At the HSE06 level, YSF (#12) shows an average distance from S to its 7 nearest neighbors of 2.914 angstrom. At the MACE-MPA-0 (machine-learned potential) level, nickel zinc germanide (Ni2Zn2Ge) (#164) shows an average volume per atom of 14.0 Å^3/atom. At the PET-OMat-S (machine-learned potential) level, NbSiAs (#129) shows a heat of formation of -0.59 eV atom⁻¹. According to r2SCAN, Sn3Ge3S2Se2Te2 (#31) (2/2 superlattice) has a ρ_calc of 5.452 g/cm^3, an average distance from each atom to its closest neighbor of 2.669 angstrom, an a of 5.913 angstrom, a lattice parameter b of 8.197 angstrom, a length of lattice vector c of 13.21 angstrom and an average distance from Ge to its 6 nearest neighbors of 2.974 angstrom. At the BEEF-vdW level, NbMoIr2Co4 (C2) (2 + 2 superlattice) shows a N(E) within ~0.4 eV of EF of 0.858 states/eV per atom, a spin polarisation near the Fermi level of -12.61 % and a largest local spin magnetic moment μ_spin of 0.903 Bohr magnetons. According to r2SCANh, barium zinc bismuth hydride (BaZnBiH) (#156) has a calculated energy gap of 1.13 eV. According to HSEsol, cesium potassium barium antimonide (CsKBa2Sb2) (#187) (2/2 superlattice) has an electron effective mass of 0.28 m_0. Experiment gives Ni2B (I4/mcm) a formation enthalpy of -63.8 kJ/mol (tetragonal, 298 K). According to LDA, nickel boride (Ni2B) (#140) (remark: doubtful: it includes the strain energy of another functional's geometry) has a heat of formation of -0.34 eV atom⁻¹. According to PBEsol, silver indium gallium oxide (Ag2InGaO4) (#10) (1/1 superlattice) has a heat of formation of -1.19 eV atom⁻¹. According to HISS+SOC, Ti6SnGeN2 (C2/m) (2 + 2 superlattice) has a N(E) within ~0.4 eV of EF of 0.416 states/eV per atom. According to LAK, intermetallic Zr2FeZn (#123) has a reflectance at 589 nm of 46.32 %, an index of refraction n for 589 nm light of 3.166, an optical extinction coefficient at a wavelength of 589 nm of 2.497, an index of refraction n for 193 nm light of 1.413 and an optical extinction coefficient at a wavelength of 193 nm of 2.297. At the r2SCAN level, Cr2TiTe2Se2 (#11) (2/2 superlattice) shows an average distance from Te to its 4 nearest neighbors of 2.765 angstrom and an average distance from Se to its 4 nearest neighbors of 2.625 angstrom.